Calculated properties

According to PBEsol, Ca<sub>2</sub>N [R-3m] (+0.75% equibiaxial strain in (0001)) (remark: without LO-TO splitting) has a maximum zone-center phonon frequency (no LO-TO splitting) of 399 cm-1.
According to PET-OMAD-S (machine-learned potential), chalcopyrite GaAgTe<sub>2</sub> (remark: without LO-TO splitting) has a maximum zone-center phonon frequency (no LO-TO splitting) of 199 cm-1.
According to PBEsol, rock-salt PbSe [Fm-3m] (at 6 GPa) (remark: without LO-TO splitting) has a maximum zone-center phonon frequency (no LO-TO splitting) of 89 cm-1. In experiments on PbSe (Fm-3m) at ambient pressure, the zone-centre TO phonon is 43.6 cm⁻¹ (far-infrared reflection).
At the PBEsol level, GaCaSiH [P3m1] (remark: without LO-TO splitting) shows a maximum zone-center phonon frequency (no LO-TO splitting) of 1152 cm-1.